According to DFT-r2SCAN, Ni5Sc6Ge (Immm, No. 71) has a ΔEf of -0.51 eV/atom.
At the DFT-r2SCAN level, CaPuF6 (Fm-3m) shows a local magnetic moment on Pu of 3.55 μB.
At the DFT-r2SCAN level, BaNaAsF6 (P312, No. 149) shows a distance between the nearest arsenic and fluorine atoms of 2.06 Å, a distance between the nearest sodium and fluorine atoms of 2.27 Å and a distance between the nearest barium and fluorine atoms of 2.62 Å.
According to DFT-r2SCAN, RuZrHf (I4mm, No. 107) has an EFG tensor eigenvalue Vzz for Hf of 9.63 ×10²¹ V/m², an asymmetry parameter η of the Hf EFG tensor of 0.00, an absolute value of the nuclear quadrupole coupling constant of hafnium of 784 MHz, a highest NQR transition frequency for Hf of 168 MHz, an EFG tensor eigenvalue Vzz for Zr of 2.58 ×10²¹ V/m² and an asymmetry parameter η of the Zr EFG tensor of 0.00.
According to DFT-r2SCAN, IrCo (Pmmn, No. 59) has a local magnetic moment on Co of 2.06 μB and a local magnetic moment on Ir of 0.34 μB.
According to DFT-r2SCAN, LaRhGeN (P4/nmm) has an EFG tensor eigenvalue Vzz for La of -15.0 ×10²¹ V/m², an asymmetry parameter η of the La EFG tensor of 0.00, an absolute value of the nuclear quadrupole coupling constant of lanthanum of 74.8 MHz, a highest NQR transition frequency for La of 16.0 MHz, an EFG tensor eigenvalue Vzz for Rh of 3.35 ×10²¹ V/m² and an asymmetry parameter η of the Rh EFG tensor of 0.00.
According to DFT-r2SCAN, type-I clathrate Ga3Ba4Si20 has a V/N of 21.0 Å^3/atom.
At the r2SCAN+rVV10 shifted to the HSE06 gap level, CuGdBaSe2S (Cmcm, No. 63) shows a theoretical absorption onset relative to the band gap of 0.74 eV, a direct optical absorption onset E_onset at 10 μm⁻¹ of 3.37 eV, a direct absorption coefficient at 589 nm of 0.00 per μm and an ideal PCE at 0.5 μm absorber thickness (direct transitions only) of 7.8 %.
At the r2SCAN + spin-orbit coupling level, Bi5Ba8F (I-4, No. 82) shows a spin splitting of the valence band of 0.00 meV, a magnitude of the conduction-band spin splitting of 0.00 meV and a conduction-band spin-splitting coefficient α of 0.05 eV Å.
According to r2SCAN+rVV10, PSI (P212121, No. 19) has a hole effective mass along the c axis of 1.2 m_0, a mh* along b of 1.5 m_0 and a hole effective mass along the a axis of 2.5 m_0.
At the DFT-r2SCAN level, Al5Co6Ge (Cmmm, No. 65) shows an electronic density of states at the Fermi level N(EF) of 0.23 per eV per atom.
At the DFT-r2SCAN level, ZnRh6Ni5 (Immm, No. 71) shows a V/N of 12.6 Å^3/atom.